RbDyMo2O8 (P-3m1); r2SCAN (remark: 4f levels left out); hull distance: 33 meV/atom; mass per unit volume: 3.96 g/cm³
potassium neptunium oxide (KNp3O9) (P1); r²SCAN+U; electric field gradient Vzz at K: 0.28 ×10²¹ V/m²; EFG asymmetry parameter η at the K site: 0.41; unsigned quadrupole coupling constant (QCC) of K: 0.409 MHz; K NQR frequency ν_NQR (highest line): 0.210 MHz